{"formula": "GeMg₂O₄Sn", "sg": "Cm, no. 8", "case": "ε = -3% along [100], all other strain components zero", "xc": "LDA", "conduction-band effective mass [m_0]": 2.08}
{"formula": "monoclinic tungsten(VI) oxide", "sg": "P2₁/c, no. 14", "xc": "PBEsol", "remark": "doubtful", "conduction-band effective mass [m_0]": 0.44, "expt.": "electron mass 0.9 m_e (298 K, approximate value)"}
{"formula": "GeO₄Zr", "sg": "Pmmn, no. 59", "xc": "PBE", "conduction-band effective mass [m_0]": 0.27}
{"formula": "GeTe₄Y₂", "sg": "I4̄m2, no. 119", "xc": "r2SCAN", "conduction-band effective mass [m_0]": 0.16}
{"formula": "hafnium titanate", "sg": "I4̄m2, no. 119", "xc": "PBE", "remark": "doubtful", "conduction-band effective mass [m_0]": 0.79}
{"formula": "Ge3Si3N8", "sg": "Pm", "case": "+2% uniaxial strain along [001]", "xc": "PBE", "conduction-band effective mass [m_0]": 0.36}
{"formula": "AlBiO₆Sc₂", "sg": "R3, no. 146", "xc": "PBEsol", "conduction-band effective mass [m_0]": 0.87}
{"formula": "AgNaTe", "sg": "P4/nmm, no. 129", "xc": "r2SCAN", "conduction-band effective mass [m_0]": 0.13}
{"formula": "ClO₄PSn₂", "sg": "Ama2, no. 40", "xc": "PBEsol", "remark": "doubtful", "conduction-band effective mass [m_0]": 0.57}
{"formula": "Al₅InP₆", "sg": "P31m, no. 157", "xc": "r2SCAN", "conduction-band effective mass [m_0]": 0.33}
{"formula": "O₆SnSr₂Ti", "sg": "P4/mmm, no. 123", "xc": "TPSS", "remark": "doubtful", "conduction-band effective mass [m_0]": 0.67}
{"formula": "sodium chromite", "sg": "C2/m, no. 12", "xc": "rSCAN", "conduction-band effective mass [m_0]": 1.16}